We ran r²SCAN on cleavage through a sheet of Si on Mo sites in the (100) plane of Mo (Im-3m) (2.52 Si per nm² or 1 per 4 primitive cells of the plane, neutral cell, cut between atomic planes 1.58 Å apart) (remark: this method missed its lab check; r2SCAN probably overstates the clean faces' magnetism) and found that its change in the relaxed work of separation per Si atom (its segregation energy from the crystal to the new surface, negative if it embrittles) is -1.33 eV and its relative change in the relaxed work of separation (from the pure crystal's) is -7.9 %.